Calculated properties

Within PBEsol+DMFT, Fe₃PdO [No. 221] (using the Fe₃PdN cell parameters) is found to have a largest paramagnetic-state d-shell local moment at long times of 2.330 μ_B and a largest unscreened (instantaneous) d-shell local moment of 2.649 μ_B.